Computed values

Li2InGaTe4 in I-4 | GGA-PBEsol | lowest optical phonon at the zone centre (negative if imaginary): 40.49 cm⁻¹ | mean electronic relative permittivity: 7.461 | long-wavelength refractive index (mean over directions): 2.732
ZrMn2O6 in P-31m, at 2.5 GPa | MACE-MPA-0 (machine-learned potential) (remark: not the ground state) | lowest optical phonon at the zone centre (negative if imaginary): 152.0 cm⁻¹
orthorhombic AlGa6AsSb6 in Imm2, #44, +1% uniaxial strain along [100] | HSE06 | lowest optical phonon at the zone centre (negative if imaginary): 41.89 cm⁻¹
trigonal GaBP2 in P3m1, #156 | GGA-PBEsol | lowest optical phonon at the zone centre (negative if imaginary): 114.5 cm⁻¹
cubic SnAlPt in F-43m, #216 | GGA-PBEsol | lowest optical phonon at the zone centre (negative if imaginary): 165.6 cm⁻¹ | electron-phonon coupling constant λ: 0.414 | electrons' mean free path at 300 K: 12.03 nm
Li3SbS4 in P-43m, +0.5% biaxial strain in the (001) plane | r²SCAN | lowest optical phonon at the zone centre (negative if imaginary): 125.8 cm⁻¹ | mean electronic relative permittivity: 4.159 | long-wavelength refractive index (mean over directions): 2.039
C54 TiSi2 in Fddd, -1.2% uniaxial strain along [100] | HSEsol | lowest optical phonon at the zone centre (negative if imaginary): 202.4 cm⁻¹
rhombohedral YIn2Sc2N5 in R-3m, #166 | PET-OMAD-S (machine-learned potential) | lowest optical phonon at the zone centre (negative if imaginary): 82.56 cm⁻¹ | mean lattice thermal conductivity at 300 K: 7.560 W/(m K) | lattice thermal conductivity across the c axis at 300 K: 8.096 W/(m K) | lattice thermal conductivity along the c axis at 300 K: 6.488 W/(m K) | mean lattice thermal conductivity at 300 K with a single isotope of each element: 7.564 W/(m K)
rhombohedral Ge2Sb2Se5 in R3m, #160 | r2SCAN+rVV10 | lowest optical phonon at the zone centre (negative if imaginary): 28.28 cm⁻¹
orthorhombic Al3InP2SbAs in Amm2, #38, at 3 GPa | PET-MAD-S 1.6 (machine-learned potential) | lowest optical phonon at the zone centre (negative if imaginary): 34.60 cm⁻¹
triclinic AlInCu2S2Se2 in P1, #1 | MACE-MPA-0 (machine-learned potential) | lowest optical phonon at the zone centre (negative if imaginary): 64.06 cm⁻¹
MgPtPd2 in P4/mmm, -1% biaxial strain in the (001) plane | GGA-PBEsol | lowest optical phonon at the zone centre (negative if imaginary): 131.3 cm⁻¹
rhombohedral Bi2Pt2Pd in R-3m, #166, -1% biaxial strain in the (0001) plane | SevenNet-0 (machine-learned potential) | lowest optical phonon at the zone centre (negative if imaginary): 67.83 cm⁻¹
CaRh2GaSi in I4mm, at 5 GPa | GGA-PBEsol | lowest optical phonon at the zone centre (negative if imaginary): 158.6 cm⁻¹
orthorhombic Pb3BaS4 in Cmmm, #65, +0.8% uniaxial strain along [010] | GGA-PBEsol | lowest optical phonon at the zone centre (negative if imaginary): -58.04 cm⁻¹
Hg5Se2Te3 in R3m, +0.75% uniaxial strain along [1-100] | SevenNet-l3i5 (machine-learned potential) | lowest optical phonon at the zone centre (negative if imaginary): 15.88 cm⁻¹
tetragonal CO2 in P42/mnm, #136, at 6 GPa | rVV10 | lowest optical phonon at the zone centre (negative if imaginary): 157.4 cm⁻¹
SrCd2F6 in P-31m | GGA-PBEsol | lowest optical phonon at the zone centre (negative if imaginary): 56.51 cm⁻¹ | mean electronic relative permittivity: 2.348 | long-wavelength refractive index (mean over directions): 1.532 | birefringence (extraordinary less ordinary index): -0.056
hexagonal YFI2 in P63/mmc, #194, -1.5% biaxial strain in the (11-20) plane | vdW-DF | lowest optical phonon at the zone centre (negative if imaginary): 11.64 cm⁻¹
orthorhombic Al4P3Sb in Amm2, #38 | r²SCAN | lowest optical phonon at the zone centre (negative if imaginary): 69.41 cm⁻¹
orthorhombic B2S3 in Cmc21, #36 | GGA-PBEsol | lowest optical phonon at the zone centre (negative if imaginary): 154.7 cm⁻¹ | mean electronic relative permittivity: 7.548 | long-wavelength refractive index (mean over directions): 2.747
rhombohedral BiNa2CsBr6 in R3, #146, -2.4% biaxial strain in the (0001) plane | GGA-PBEsol | lowest optical phonon at the zone centre (negative if imaginary): 29.87 cm⁻¹ | mean electronic relative permittivity: 3.558 | long-wavelength refractive index (mean over directions): 1.886 | birefringence (extraordinary less ordinary index): -0.009
tetragonal NiPtW in P4/nmm, #129 | GGA-PBEsol | lowest optical phonon at the zone centre (negative if imaginary): 53.37 cm⁻¹
rhombohedral PdV3Ti2 in R-3m, #166, on the lattice of Ti2V3Ni | r²SCAN | lowest optical phonon at the zone centre (negative if imaginary): 160.1 cm⁻¹
Be4HgS5 in R3m | GGA-PBEsol | lowest optical phonon at the zone centre (negative if imaginary): 32.92 cm⁻¹
orthorhombic AlGaInSb3 in C2221, #20 | PET-OMAD-S+D3(BJ) (machine-learned potential) | lowest optical phonon at the zone centre (negative if imaginary): 35.87 cm⁻¹ | mean lattice thermal conductivity at 300 K: 8.212 W/(m K) | mean lattice thermal conductivity at 300 K with a single isotope of each element: 8.249 W/(m K)
IrAgCu3 in Cm, +1.2% biaxial strain in the (001) plane | r²SCAN | lowest optical phonon at the zone centre (negative if imaginary): 50.48 cm⁻¹
WGe2 in I4/mmm | SevenNet-0 (machine-learned potential) | lowest optical phonon at the zone centre (negative if imaginary): 40.96 cm⁻¹
hexagonal Xe in P63/mmc, #194 | SevenNet-l3i5+D3(BJ) (machine-learned potential) | lowest optical phonon at the zone centre (negative if imaginary): 14.15 cm⁻¹
SnS2 in I4/mmm | r2SCAN+rVV10 | lowest optical phonon at the zone centre (negative if imaginary): -30.06 cm⁻¹
rhombohedral Al2Ga5As4Sb3 in R3m, #160 | SevenNet-0 (machine-learned potential) | lowest optical phonon at the zone centre (negative if imaginary): 22.56 cm⁻¹
tetragonal Zr2SiAsTe2 in P-4m2, #115, +1.5% biaxial strain in the (001) plane | r2SCAN+D3(BJ) | lowest optical phonon at the zone centre (negative if imaginary): 68.17 cm⁻¹